Computed values

We ran DFT (r2SCAN) on the V₄Zn₅ (110) surface [I4/mmm, tetragonal] (terminated by half a layer of Zn over V₂Zn) and found that its perpendicular relaxation of the outermost zinc atoms away from the slab's central plane is -0.08 Å.

We ran DFT (r2SCAN) on a (0001) slab of dolomite (calcium magnesium dicarbonate) (terminated by half a layer of Mg over CO₃) and found that its perpendicular relaxation of the outermost magnesium atoms away from the slab's central plane is -0.26 Å.